Cu3BiSe4 in C2/m | DFT-HSE06 | average volume per atom 20.8 Å^3/atom
AgAuMgZr in F-43m | EAM (force field) | average volume per atom 19.5 Å^3/atom